DFT results

Compound & Symmetry & Case & Theory & Remark & E_min of H ions to transfer E_d (any surviving defect) [eV] & E_min of He ions to transfer E_d (any surviving defect) [eV] & E_min of B ions to transfer E_d (any surviving defect) [eV] & E_min of F ions to transfer E_d (any surviving defect) [eV] & E_min of Ar ions to transfer E_d (any surviving defect) [eV] & E_min of As ions to transfer E_d (any surviving defect) [eV] \\
\hline
SiC & P6_3mc & primary knock-on silicon atom, 4H polytype, PKA on one of the inequivalent sites with 4 C nearest neighbors, 192-atom supercell at 0 K, recoil away from a bonded neighbor about 3° off that bond axis, 69° from the closest bond direction, 69° from the c axis, impact parameter 1.6 Å with the C atom 3.2 Å ahead & r2SCAN molecular dynamics & not checked against measurements; from the kinematics of one head-on collision with a free atom & 177 & 54.3 & 29.5 & 24.6 & 24.4 & 29.9 \\
Si3N4 & - & primary knock-on silicon atom, β-Si3N4 phase, primary knock-on atom with 4 bonds to N, 182 atoms, T = 0 K, initial velocity tilted ~3° from [-1010] and at 55° to one of its bond vectors, aimed 0.9 Å off the N atom 3.2 Å ahead & r2SCAN molecular dynamics & not checked against measurements; from the kinematics of one head-on collision with a free atom & 529 & 162 & 88.2 & 73.5 & 73.0 & 89.3 \\
Al2O3 & - & primary knock-on oxygen atom, corundum lattice, primary knock-on atom with 4 bonds to Al, 190-atom simulation cell at 0 K, initial velocity along [-0.77 -0.23 1 0.05], 53° off the direction of a bond partner, impact parameter 0.6 Å for the O atom 2.5 Å ahead & r2SCAN molecular dynamics & this method missed its lab check in oxides; from the kinematics of one head-on collision with a free atom & 106 & 37.0 & 24.6 & 23.9 & 29.0 & 40.9 \\
SiGe & F-43m & recoiling Si atom, bonded to 4 Ge, 144-atom cell at 0 K, kicked along [1 1 0.17], 28° from pointing at a bonded neighbour, on a line that passes 0.5 Å from the Si atom 3.9 Å ahead & r2SCAN molecular dynamics & not checked against measurements; may depend on the cell's size, as an interstitial ended nearer an image of its vacancy; from the kinematics of one head-on collision with a free atom & 161 & 49.5 & 26.9 & 22.4 & 22.3 & 27.2 \\
Si & Fd-3m & primary knock-on silicon atom, coordination 4 Si, 144-atom box, 0 K, recoil angle ≈3° to [311] and 32° to a PKA-to-neighbor bond vector, impact parameter b = 1.2 Å for Si 2.0 Å ahead & r2SCAN molecular dynamics & not checked against measurements; the damage lies in a narrow window, as a stronger kick left none; may be too low, as the damage wasn't relaxed; from the kinematics of one head-on collision with a free atom & 85.2 & 26.1 & 14.2 & 11.8 & 11.8 & 14.4 \\
Ge & Fd-3m & primary knock-on germanium atom, PKA coordinated by 4 Ge, 144-atom supercell, 0 K, recoil direction [0.69 1 -0.38], 54° from the direction to a bonded neighbor, impact parameter 1.3 Å with the Ge atom 4.5 Å ahead & r2SCAN molecular dynamics & not checked against measurements; may depend on the cell's size, as an interstitial ended nearer an image of its vacancy; from the kinematics of one head-on collision with a free atom & 481 & 131 & 57.6 & 39.5 & 28.4 & 26.0 \\
SiO2 & - & primary knock-on silicon atom, α-quartz type, 4-fold O coordination, 180 atoms per supercell, 0 K, knock-on about 3° off the compression direction of one of its bonds, at 3° to the vector to a bonded atom and 109° to the c axis, aimed 0.1 Å wide of the O atom 1.6 Å downrange & r2SCAN molecular dynamics & this method missed its lab check in oxides; from the kinematics of one head-on collision with a free atom & 212 & 65.0 & 35.4 & 29.5 & 29.3 & 35.8 \\
MgO & Fm-3m & primary knock-on magnesium atom, coordination 6 O, 184-atom box, 0 K, recoil angle ≈3° to [211] and 37° to a PKA-to-neighbor bond vector, impact parameter b = 1.1 Å for O 3.5 Å ahead & r2SCAN molecular dynamics & this method missed its lab check in oxides; from the kinematics of one head-on collision with a free atom & 352 & 111 & 63.1 & 54.6 & 57.2 & 72.7 \\